We ran r²SCAN on a (010) surface slab of La3RuSn (thickness ≈ 7 Å, indices referred to the ordered cell) and found that its work function is 2.15 eV. When a (001)-oriented NbRu6Ti5 surface [No. 71] (slab thickness = 13.0 Å) is calculated with HSE, the work function is 4.57 eV. We ran r²SCAN on a (010)-oriented AlAuCaSr surface [No. 38] (slab thickness = 4.4 Å) and found that its work function is 2.32 eV. We ran r²SCAN on a (110)-oriented Pd2Ti3 surface [No. 123] (slab thickness = 8.0 Å) (remark: doubtful) and found that its work function is 4.03 eV. We ran LDA on the point defect V(Mo)[0] (next to 5 S and 1 Te) in a sheet of ordered MoS1.25Se0.5Te0.25 (36-atom host supercell) (remark: doubtful) and found that its work function is 5.16 eV. We ran r²SCAN on a (010)-oriented Au3Mg8Sn2 surface [No. 65] (slab thickness = 13.7 Å) and found that its work function is 4.49 eV. We ran MGGAC on the (110) surface of ZrTiPdIn [P4mm] (10.6 Å film) and found that its work function is 4.14 eV. We ran r²SCAN on a (100)-oriented AgAuHf surface [No. 129] (slab thickness = 6.9 Å) and found that its work function is 3.70 eV. When the (110) surface of NiAu2 [I4/mmm] (6.0 Å film) is calculated with LDA, the work function is 5.38 eV. We ran BEEF-vdW on a 2D sheet of NbTe8Zr3 [No. 166] (1 monolayer) (remark: doubtful) and found that its work function is 5.00 eV. When a (001)-oriented Hf5Ir6Mg surface [No. 71] (slab thickness = 19.6 Å) is calculated with HSE, the work function is 4.54 eV. When a (001)-oriented La3Zn2 surface [No. 139] (slab thickness = 9.5 Å) is calculated with r²SCAN, the work function is 2.78 eV. We ran r²SCAN on a (010)-oriented CrV surface [No. 65] (slab thickness = 6.2 Å) and found that its work function is 4.97 eV. When a (110)-oriented AlRu2W surface [No. 225] (slab thickness = 4.3 Å) is calculated with GGA-PBEsol, the work function is 4.80 eV. When a (110)-oriented CuPd8 surface [No. 139] (slab thickness = 11.5 Å) is calculated with GGA-PBEsol, the work function is 5.22 eV. We ran WC on a (110)-oriented Fe5NbV4 surface [No. 123] (slab thickness = 5.9 Å) (remark: doubtful) and found that its work function is 4.31 eV. We ran GGA-PBEsol on a (110)-oriented AuCaLaZn surface [No. 216] (slab thickness = 5.2 Å) and found that its work function is 2.90 eV. We ran GGA-PBEsol on a (110)-oriented AuPt surface [No. 129] (slab thickness = 7.9 Å) and found that its work function is 5.48 eV. We ran N12 on a (11-20) surface slab of Co2NiSi5Ta (around 8 Å in thickness, indices relative to the ordered structure's axes, outermost Co exchanged for Pt) and found that its work function is 4.41 eV. When a (001) surface slab of CuNi (around 12 Å in thickness) is calculated with r²SCAN, the work function is 4.83 eV. When a (001)-oriented OTi2Zn surface [No. 63] (slab thickness = 6.2 Å) is calculated with GGA-PBEsol, the work function is 3.59 eV. We ran HISS on a (10-10)-oriented CoGa3Ti2 surface [No. 194] (slab thickness = 13.0 Å) (remark: doubtful) and found that its work function is 4.01 eV. When a 2D sheet of Nb3Se8W [No. 8] (2 ML) is calculated with HISS, the work function is 5.80 eV. When the (100) surface of V3W2Mo3 [Immm] (4.6 Å film) is calculated with GGA-PBEsol, the work function is 4.21 eV.